{"formula": "tetragonal CaV2Ga4", "sg": "I4/mmm", "xc": "GGA-PBEsol", "average DOS within approximately ±0.2 eV of the Fermi level [states/eV per atom]": 0.719, "G_VRH [GPa]": 75.54, "aggregate Young's modulus Y (VRH) [GPa]": 184.8, "single-crystal elastic constant C11 [GPa]": 185.4, "single-crystal elastic constant C12 [GPa]": 87.50, "single-crystal elastic constant C13 [GPa]": 63.47}
{"formula": "tetragonal BaLa3", "sg": "P4/mmm", "case": "(110)-oriented surface, 10.5 Å film", "xc": "GGA-PBEsol", "surface energy σ [J/m2]": 0.67}